DFT results

beta-Si₃N₄, B–H defect pair (B_{Si}–Hᵢ), charge 0, atom: N with 1 H at 1.01 Å and 2 Si at 1.71 Å, 1.0 Å from the defect
functional: r²SCAN
Bader charge of N (ground state): -2.00 e
change in the Bader charge of N (from the perfect crystal): 0.31 e

H_fcc/Ru(0001) at θ_H = 1, N atom (in C10H31N5Ta, which has no bond to the surface; bonded to 2 C and Ta; N-C 1.45 Å, N-Ta 1.99 Å; one of 3 alike) of reacted Ta(NMe2)5 (turned into C10H31N5Ta (with H from the slab, with no bond to the surface)), coverage 0.99 per nm²
functional: r2SCAN on r2SCAN+rVV10 geometries
remark: other products may be lower
Bader charge of N (ground state): -1.28 e
range of the initial-state N 1s shifts over the like atoms (highest less lowest): 0.27 eV

wurtzite AlN, Ga–H defect pair (Ga_{Al}–Hᵢ), charge -1, atom: N with 3 Al at 1.85 to 1.92 Å and 1 Ga at 1.94 Å, 1.9 Å from the defect
functional: r²SCAN
Bader charge of N (ground state): -2.19 e
change in the Bader charge of N (from the perfect crystal): 0.22 e

4H-SiC [P6₃mc], C–N defect pair (Cᵢ–Nᵢ), 4H polytype, charge -1, on the C site with 4 Si at 1.89 Å, atom: N with 1 C at 1.45 Å and 2 Si at 1.65 to 1.71 Å, part of the defect
functional: r²SCAN
Bader charge of N (ground state): -1.98 e

amorphous SiO₂ surface at a coverage of 4.1 OH per nm², N atom (in C6H16N, which has no bond to the surface; bonded to H and 3 C; donating an H bond to O) of reacted NEt3 (turned into C6H16N (with H from the slab, with no bond to the surface)), coverage 0.69 per nm²
functional: r2SCAN on r2SCAN+rVV10 geometries
remark: one small patch, and a learned potential made the glass; the surface is metastable, as it has a lower form; other products may be lower
Bader charge of N (ground state): -1.14 e
Bader charge of N (with the core hole, counting its charge): -1.17 e
adsorbate's gain of Bader electrons with the core hole (which overstates the charge transfer): 0.11

wurtzite GaN [P63mc], Zn on Ga's site next to interstitial H, charge 0, atom: N with 3 Ga at 1.91 to 1.95 Å and 1 Zn at 1.94 Å, 1.9 Å from the defect
functional: r²SCAN
Bader charge of N (ground state): -1.60 e
change in the Bader charge of N (from the perfect crystal): 0.01 e

hydroxylated m-HfO₂(1̄11) slab with 2.3 singly coordinated and 2.3 bridge-bonded OH groups per nm² of surface, N atom (bonded to 3 F, and to Hf of the surface) of intact adsorbed NF3, coverage 0.76 per nm²
functional: r2SCAN on r2SCAN+rVV10 geometries
remark: at best metastable, as a reacted form is lower
Bader charge of N (ground state): 0.86 e